DFT results

The (210) face of Cu₂B₂Se₃S in C2 was studied in r2SCAN, where its specific surface energy equals 0.39 J m-2.
Within r2SCAN+rVV10, CdCu₂SiSe₄ in I4̄2m is found to have a mean atomic volume of 22.1 Å3/atom.
SrPdIn2 in Cmcm was studied in optB86b-vdW, where its crystallographic density D_x equals 7.22 g/cm^3, its energy relative to competing phases equals -37 meV atom⁻¹ and its density of states at the Fermi energy equals 0.44 per eV per atom.
Within HSE06, Cd2ZnTe3 in Imm2 is found to have a theoretical band-gap energy of 1.73 eV.
Within r2SCAN, Hf₅Ge₃N in P6₃/mcm is found to have a net magnetic moment μ of 0.00 Bohr magnetons per atom.
The (101̄1) face of GaC₃NH₁₂ in R3m was studied in r2SCAN+rVV10, where its specific surface energy equals 0.22 J m-2.
Within r2SCAN, NaGeSbTe3 in P3m1 is found to have a crystallographic density D_x of 5.49 g/cm^3, an energy relative to competing phases of 34 meV atom⁻¹ and a cohesive energy (E_coh) of 2.74 eV/atom. Experiment gives Ge0.5Na0.5Sb0.5Te1.5 (alloy, cubic, Fm-3m) a density of 5.64 g/cm³ (X-ray density, metastable, quenched).
Within PBEsol, harmonic, Co₂TaB₂ in I4/mmm is found to have a PBEsol frequency of the lowest zone-center optical mode (imaginary given as negative) of 161 cm^-1, a highest Γ-point phonon frequency without LO-TO splitting (PBEsol) of 674 cm^-1, a PBEsol-calculated frequency of the lowest-lying cell-doubling phonon (negative for an unstable mode) of 105 cm^-1, a PBEsol minimum phonon frequency ω_min (negative if imaginary, otherwise set to 0) of 0 cm^-1, an ω_max (PBEsol phonons) of 678 cm^-1 and a centroid of the PBEsol phonon density of states of 359 cm^-1.